DFT results

Pd4Cu3As (space group I4/mmm), neutral vacant As site, 32-atom cell, from the pure elements; r2SCAN+D3(BJ)-ATM; formation energy: 1.40 eV
WTi5C4Si2 (space group P3m1), neutral vacant Ti site (site 3 of 5), 48-atom cell; HISS; density of states within about 0.4 eV of the Fermi level: 0.196 states/eV per atom
Ga7PSb6 (space group P1), neutral vacant Sb site (site 1 of 6), 28-atom cell, from the pure elements; HSE06 hybrid DFT (remark: doubtful: it includes the strain energy of another functional's geometry); formation energy: 3.29 eV
Ti2N2S (space group Cmc21); r2SCAN meta-GGA; volume: 18.0 Å³/atom